Computed values

r2SCAN+rVV10 run on a-InGaZnO4 surface at a coverage of 6.9 OH/nm², band of the bend of OH bonded to Ga and In (the 2nd highest in wavenumber of 4 such; one mode per cell) at the reacting site before the step O-H* + O-AlCl2* → (O)2AlCl* + HCl (earlier: AlCl3 monomer binds at O-H and loses Cl as HCl), 1.2 nm² cell (remark: such values missed their lab check in r2SCAN+rVV10; one small patch, and a learned potential made the glass; other bonds also changed, which the equation doesn't show) finished: harmonic frequency = 972 cm^-1, harmonic frequency with H replaced by D = 735 cm^-1
DFT (r2SCAN) run on a-Ga-Zn-O (cation ratio Ga:Zn = 1:1), Ga atom (with a share of the trapped electrons; neighbours O at 1.86, 1.91 and 1.91 Å; nearest metal Zn at 2.57 Å; 1.55 Å from the defect) at an O vacancy (charge 0; the missing O was bonded to 1 Ga and 2 Zn; nearest metals Ga at 1.5 Å, Zn at 1.6 Å, Zn at 1.7 Å, Zn at 3.5 Å and Zn at 3.6 Å) (remark: not checked against measurements; a learned potential made the glass; with the core hole its sign may differ) finished: Ga 1s binding energy shift in the initial-state approximation, relative to the Ga mean in the pristine film = 0.35 eV, initial-state gallium 1s core-electron binding energy minus that of the same atom without the defect = 0.45 eV
PBEsol on r2SCAN geometries run on hydroxylated monoclinic HfO2(-111), with 2.3 terminal OH and 2.3 bridging OH per nm², after 3.1 exchanges per nm² of OH for Cl, one impact of a neutral 25 eV Ar atom, incident along the normal, aimed at a point 0.1 Å from the highest Hf atom, on a line that passes 1.87 Å from O at the top and 0.10 Å from Hf 1.0 Å below the top, slab at 0 K, at the moment of the greatest force on the projectile (remark: not checked against measurements; one trajectory, not a mean) finished: system potential energy measured from that of the unperturbed target and the free projectile = 19.16 eV
optB86b-vdW run on α-In2Se3-structured bilayer In2S3 with cation coordination 6-4-4-6 and site sequence AcBbA BcCaB from bottom to top, under a vertical pressure of 4 GPa, sites lettered from the bottom, anions in capitals (remark: not checked against measurements; a layer's own planes slip at some shifts, so it may keep its form only by symmetry) finished: vacuum-aligned VBM (upper-side vacuum) = -7.190 eV, conduction band minimum relative to the top vacuum level = -6.228 eV
r2SCAN + one-dimensional multiphonon theory with HSE06 coupling run on zincblende SiGe in F-43m, vacancy-P pair (VGe–PSi), an ordered alloy, net spin 1 μB at charge 0 and 0 μB at charge -1 (remark: the same atoms are lower as another defect; the carrier changes its orbital on the way; from an extrapolated curve; other routes probably dominate; near or past the s-wave limit, so it only shows fast capture; such values missed their lab check badly, and real capture can be far faster) finished: hole-capture cross section of the -1 charge state at 300 K, direct multiphonon process = 5.3e-13 cm²
HSE06 ΔSCF on r2SCAN geometries run on cubic BAs in F-43m, As on B's site next to C on As's site, charge -1, atom: C with 3 B at 1.63 to 1.68 Å and 1 As at 2.16 Å, part of the defect (remark: such values missed their lab check; one k-point can split like atoms by about 0.3 eV; less sure, as charge may have moved towards the hole) finished: C 1s core-level shift with respect to C_As in the -1 charge state = -0.97 eV
HSE06 on r2SCAN geometries run on a-In–Ga–Zn–O with cation ratio In:Ga:Zn = 3:2:1, O atom (bonded to 3 In and 1 Zn; 2.79 Å from the defect) at an O vacancy (charge 0; the missing O was bonded to 1 Ga and 3 Zn; nearest metals Zn at 1.6 Å, Ga at 1.7 Å, Zn at 2.3 Å, Zn at 2.5 Å and In at 3.2 Å) (remark: such values missed their lab check; a learned potential made the glass) finished: oxygen-17 quadrupolar coupling C_Q = -2.91 MHz
optB88-vdW//rev-vdW-DF2 run on dissociation of adsorbed Rh(hfac)(CO)2 into adsorbed Rh(CF3C(O)CC(CF3)O)(CO)2 and adsorbed H on Rh(111) carrying 10.2 preadsorbed Si atoms per nm², 1.57 nm² cell, hfac: hexafluoroacetylacetonate (remark: the same calculation in rev-vdW-DF2 missed its lab check on clean surfaces' barriers; the surface itself rearranges; the barrier may be too high, as the path starts above the reactants' lowest state) finished: Ea from the adsorbed reactant = 0.85 eV
hybrid DFT (HSE06) run on low quartz (silicon dioxide), Na-S pair (Na_i–S_O), charge 0, spin 1/2, about C1 symmetry, nucleus: Si with 4 O at 1.59 to 1.62 Å, 3.14 Å from the atom with the most spin (remark: the isotropic part lacks core polarization) finished: ²⁹Si a_iso = -45.3 MHz, anisotropic ²⁹Si hyperfine constant b (A∥ = a + 2b) = -2.78 MHz
ωB97M-V/SMD//B3LYP-D4 run on reaction intermediate for cleavage of the Sc–N bond in ScF2(H2O)-NHSc(OH)2(H2O) (ScN cluster model) by H3PO4 in aqueous solution, 3 further explicit waters, etchant at 1 mol/L, a path on which the metal first binds the new group; at this point: with the bond whole and a new group other than water on the metal finished: Sc–N(leaving group) Wiberg bond index = 0.47, IAO charge on the central Sc atom = 1.39 e, IAO charge q(N) of the leaving atom = -0.99 e
RPBE at r2SCAN's lattice run on 3C-SiC in F-43m, B on C's site next to interstitial H, 3C polytype, charge 0, C2v symmetry finished: B-H bond distance at the defect site = 1.196 Å
ωB97X-D3(BJ) run on the reactant complex of the gas-phase protolysis Al(NH2)Cl2 + NH3 → Al(NH2)2Cl + HCl, singlet finished: relative entropy at 298 K and 1 bar (vs. separated reactants) = -133.7 J/(mol K), q_Hirshfeld (first reactant fragment) = -0.33 e
ωB97M-V/C-PCM//B3LYP-D4 run on cleavage of the Si–O bond in Si(CH3)(OH)2-OSiH3, a molecular model of low-k organosilicate glass, by the F⁻ ion in water, no further explicit waters, etchant at 1 mol/L, associative path (remark: this method missed its lab check; the change with temperature is unreliable; with so few waters the barrier may be far off) finished: common logarithm of the transition-state theory (TST) rate per bond per second in 1 molar etchant at 80 °C = 7.3
r2SCAN-D4 on a saddle from the learned potential OrbMol-v2 run on Co(tmeda)Cl2 + Cl → Co(CH3N(CH2)CH2CH2N(CH3)CH3)Cl2 + HCl in the gas phase, tmeda: tetramethylethylenediamine (remark: not checked against measurements; DFT didn't confirm this saddle) finished: transition-state electronic energy relative to the separated reactants, triplet path = -66.8 kJ mol⁻¹
r2SCAN+rVV10 run on β-Si3N4(0001) surface with 6.0 NH2/nm² and 6.0 NH/nm², reaction N-GaEt2* + NH3 + NH3 → N-GaEt(NH2)* + C2H6 + NH3 (co-reactant's ligand exchange; following N-H* + GaEt3 → N-GaEt2* + C2H6; the grafted Ga is bonded to one N and one NH2 of the surface), 1.50 nm² cell (remark: other bonds change too) finished: ZPE correction to the reaction energy from separated reactants to separated products = 0.06 eV
r2SCAN+rVV10 run on free-standing h-BN monolayer with one B vacancy and one Si atom on its surface, where it lands finished: highest harmonic vibrational frequency of the guest (sheet fixed) = 613 cm^-1, wavenumber of the guest's 2nd highest vibration in the harmonic approximation (sheet immobilised) = 612 cm^-1, 3rd highest harmonic normal-mode frequency of the guest with all host atoms frozen = 446 cm^-1